First-principles data

[PBEsol+SOC] FeIr3 (Pm-3m), -0.8% uniaxial strain along [001]: electronic DOS in a window of about ±0.4 eV centered on the Fermi energy = 1.093 states/eV per atom, largest single-site spin moment (m_max) = 2.217 μ_B, maximum magnitude of the site-projected orbital moment = 0.100 μ_B
[rMGGAC] Sr2NiO3Cl (P4/nmm): electronic DOS in a window of about ±0.4 eV centered on the Fermi energy = 0.212 states/eV per atom, spin polarization around the Fermi energy = 84.29 %, largest single-site spin moment (m_max) = 1.045 μ_B
[PBEsol] Fe9Al8In4 (P1), +1.5% biaxial strain in the (100) plane: electronic DOS in a window of about ±0.4 eV centered on the Fermi energy = 0.627 states/eV per atom, spin polarization around the Fermi energy = -38.00 %, largest single-site spin moment (m_max) = 2.131 μ_B, total energy per atom referenced to zero strain = 4.860 meV atom⁻¹, average in-plane stress (tensile positive) = 3.454 GPa
[rVV10] TaPt3Se8 (C2/m), +1.6% uniaxial strain along [001], other dimensions held: electronic DOS in a window of about ±0.4 eV centered on the Fermi energy = 0.350 states/eV per atom, total energy per atom referenced to zero strain = 2.243 meV atom⁻¹, σ (uniaxial, tension positive) = 1.856 GPa